{"formula": "Rh₂Ni₃La", "sg": "P6/mmm", "xc": "DFT-r2SCAN", "maximum magnetic moment on an individual atom [μB]": 0.71, "saturation magnetization [T]": 0.37, "magnitude of the spin polarization at the Fermi level [%]": 40, "energy change from FM to the most stable non-FM ordering [meV per magnetic atom]": 21}
{"formula": "VCsP₂O₇", "sg": "P2₁/c", "xc": "r2SCAN+U", "remark": "the magnetic order is undecided", "net magnetization [μ_B/atom]": 0.2}